tetragonal Pt-Ag compound Pt₂Ag₃ (I4/mmm)
functional: DFT-PBEsol
elastic stiffness coefficient c33: 210.2 GPa
elastic stiffness coefficient c44: 64.86 GPa
VRH Poisson's ratio: 0.372
vL (polycrystal): 4.010 km s⁻¹
S-wave velocity of the polycrystalline material: 1.809 km s⁻¹
ΘD (elastic): 241.9 K

trigonal SrPbMgH₆ (strontium lead magnesium hydride) (P3m1), keeping the BaSrMgH₆ lattice
functional: DFT-PBEsol
elastic stiffness coefficient c33: 50.17 GPa
elastic stiffness coefficient c44: 15.41 GPa
VRH Poisson's ratio: 0.191
vL (polycrystal): 3.322 km s⁻¹
S-wave velocity of the polycrystalline material: 2.054 km s⁻¹
ΘD (elastic): 289.6 K